| compound | space group | theory | result |
|---|---|---|---|
| tetragonal CoFe2NZn | P4/mmm, #123 | r2SCAN + SOC | magnetocrystalline anisotropy coefficient 2.61 MJ/m³; magnetocrystalline anisotropy (MCA) 0.29 meV per magnetic atom; μ₀H_a 5.1 T; magnetic hardness parameter κ 1.40; theoretical limit of the magnetic energy product (BH)_max 334 kJ/m³; spin contribution to the magnetization 1.30 T |
| hexagonal Au4ScZn6 | P-6m2, #187 | r2SCAN meta-GGA | real part of the relative permittivity at 633 nm -19; imaginary permittivity ε″ at 633 nm 23 |
| C8H8Br2CoN2S2 | C2/c | r2SCAN+rVV10 | energy above the hull (EAH) 226 meV/atom; cohesive energy (E_coh) 4.68 eV atom⁻¹; density 2.33 g/cm3 |
| orthorhombic CoSc2Si | Amm2, #38 | r2SCAN meta-GGA | minimum Co–Si interatomic distance 2.42 Å; minimum Sc–Co interatomic distance 2.74 Å; minimum Sc–Si interatomic distance 2.75 Å |
| PbVOF5 | Pbcm | r2SCAN meta-GGA | minimum V–O interatomic distance 1.57 Å; minimum V–F interatomic distance 1.84 Å; minimum Pb–F interatomic distance 2.46 Å |
| monoclinic CoMn2Se4 | C2/m, #12 | r2SCAN meta-GGA | K_0 73 GPa |
| orthorhombic Cu2ScZn10 | Fmmm, #69 | r2SCAN meta-GGA | unscreened plasma energy of the conduction electrons 5.44 eV; unscreened plasma energy (minimum over polarisation directions) 5.10 eV; energy of the lowest plasmon mode 12.61 eV; localised surface plasmon Q factor (−ε_1/ε_2) for 633 nm light 0.27; α_s (opaque sample) 32 %; light transmittance τ_v of a 10 nm layer 22 % |
| Na2SiO2(OH)2·5H2O | P21 | r2SCAN+rVV10 | electric field gradient (EFG) V_zz at silicon nuclei -2.82 ×10²¹ V/m²; EFG asymmetry (Si) 0.44 |
| rhombohedral Hf4InS8 | R-3m, #166 | r2SCAN+rVV10 | In 5s orbital occupancy per atom 1.8; E_F-referenced center of mass of the occupied In 5s partial DOS -3.70 eV; In 5p orbital occupancy per atom 0.9; Hf 5d orbital occupancy per atom 2.7; S 3p orbital occupancy per atom 4.6; E_F-referenced center of mass of the occupied S 3p partial DOS -4.20 eV |
| orthorhombic ordered Hf0.25Zr0.75Bi | Pmmn, #59 | r2SCAN+rVV10 | orbital-resolved DOS at E_F for Hf 5d (eV⁻¹ per Hf atom) 0.74; orbital-resolved DOS at E_F for Zr 4d (eV⁻¹ per Zr atom) 0.79; orbital-resolved DOS at E_F for Bi 6s (eV⁻¹ per Bi atom) 0.023; orbital-resolved DOS at E_F for Bi 6p (eV⁻¹ per Bi atom) 0.25 |
| tetragonal As4Ba4Sn | P42/nmc, #137 | r2SCAN+rVV10 | rate of change of the band gap with pressure -23.3 meV/GPa; computed band-gap deformation potential dE_g/d ln V 0.93 eV; computed a_V (lowest direct gap) 0.93 eV; bulk modulus 39.6 GPa |
| orthorhombic Ba4Ir2O10Zn | Cmc21, #36 | r2SCAN meta-GGA | Ba 5p orbital occupancy per atom 5.9; Ba 5p-band center vs. VBM (occupied states) -11.93 eV; Zn 3d orbital occupancy per atom 9.9; Zn 3d-band center vs. VBM (occupied states) -5.52 eV; Ir 5d orbital occupancy per atom 6.4; Ir 5d-band center vs. VBM (occupied states) -4.61 eV |
| tetragonal Ir2NiRh | I-4m2, #119 | r2SCAN meta-GGA | formation energy -0.01 eV atom⁻¹ |
| cubic Ba2HfS6V | Fm-3m, #225 | r2SCAN + SOC | spin contribution to the magnetization 0.05 T |
| orthorhombic BiRhTe | Pmn21, #31 | r2SCAN meta-GGA | minimum Rh–Te interatomic distance 2.64 Å; minimum Bi–Rh interatomic distance 2.71 Å |
| tetragonal Ge3La2Pt4Zn | P-4m2, #115 | r2SCAN meta-GGA | worst-axis ρ_0λ 45.6 ×10⁻¹⁶ Ω m² |
| orthorhombic Al8FeRh2 | Immm, #71 | r2SCAN meta-GGA | K_0 136 GPa |
| tetragonal Ir3PdSi4Sr2 | P-4m2, #115 | r2SCAN meta-GGA | cell volume per atom 17.8 Å³/atom |
| rhombohedral Mg2Pt3Ti2 | R3m, #160 | r2SCAN meta-GGA | interband part of Im ε(ω) at a photon energy of 0.5 eV 15; interband part of Im ε(ω) at a photon energy of 0.75 eV 58; interband part of Im ε(ω) at a photon energy of 1 eV 75; interband part of Im ε(ω) at a photon energy of 1.25 eV 44; interband part of Im ε(ω) at a photon energy of 1.5 eV 34; interband part of Im ε(ω) at a photon energy of 2 eV 19 |
| monoclinic Ba2Ca3Sn4 | P21/c, #14 | r2SCAN meta-GGA | Fermi-level density of states g(E_F) in the presence of SOC 0.86 per eV per atom |
| Li4(O2)9 | P21/c | r2SCAN meta-GGA | average electron effective mass 9.90 m_0 |
| trigonal AcH6NaRu | P3m1, #156 | r2SCAN shifted to the HSE06 gap | computed onset–gap separation (E_onset − E_gap) 0.51 eV; E_onset (direct absorption, α = 10/μm) 3.71 eV; direct-transition absorption coefficient α(589 nm) 0.00 per μm; ideal PCE at 0.5 μm absorber thickness (direct transitions only) 4.1 % |
| orthorhombic FeMgZn | Imma, #74 | r2SCAN meta-GGA | minimum Fe–Zn interatomic distance 2.53 Å; minimum Mg–Fe interatomic distance 2.92 Å |
| monoclinic InSe3Tl2 | C2/c, #15 | r2SCAN+rVV10 | density of states at the Fermi energy 0.31 per eV per atom |